Computed values

HfV3Bi2 (#63)
functional: PET-OMat-S (machine-learned potential)
θD from the mean sound velocity: 233.7 K

NaBaAgSnSe4 (#82), (100) slab, 3.7 Å thick
functional: N12-SX
remark: doubtful: it includes the strain energy of another functional's geometry
surface formation energy: 0.21 J/m²